Calculated properties

Within r²SCAN+D4, BiCdO2I [P4mm] is found to have a formation energy of -1.17 eV/atom.
U2GeAsTe2 [P42/mmc] was studied in r2SCAN meta-GGA, where its formation energy equals -0.90 eV/atom.
Co21Ir2Pt6 intermetallic [C2/m] was studied in r2SCAN meta-GGA, where its formation energy equals -0.04 eV/atom.
Within DFT (PBE), the titanium tungsten carbide TiWC2 [R-3m] is found to have a formation energy of -0.42 eV/atom.
Within r²SCAN+rVV10, dibarium ferrite (Ba2Fe2O5) [C2/c] is found to have a formation energy of -2.38 eV/atom.
the cadmium scandium hafnium oxide CdSc2HfO6 [R3] was studied in r2SCAN meta-GGA, where its formation energy equals -3.29 eV/atom.
the titanium vanadium bromide TiVBr4 [P2/m] was studied in r²SCAN+U+rVV10, where its formation energy equals -1.34 eV/atom.
Ni2InGa2 intermetallic [P-3m1] was studied in r2SCAN meta-GGA, where its formation energy equals -0.29 eV/atom.
FeGa intermetallic [P4/mmm] was studied in r2SCAN meta-GGA, where its formation energy equals -0.03 eV/atom.
the tungsten molybdenum gallium boride W4MoGaB2 [I4/mcm] was studied in r2SCAN meta-GGA, where its formation energy equals -0.19 eV/atom.
Within DFT (PBE), the potassium sodium molybdenum fluoride K2NaMoF6 [Fm-3m] is found to have a formation energy of -2.63 eV/atom.
the europium cadmium silicide EuCdSi [P63/mmc] was studied in r2SCAN meta-GGA, where its formation energy equals -0.46 eV/atom.